Simulation summary

AlGaO2 [Imm2] was studied in PBEsol (remark: doubtful: the cell and its end members may not have kept one structure), where its energy of mixing from GaO and AlO in the Immm structure equals -48.60 meV/atom.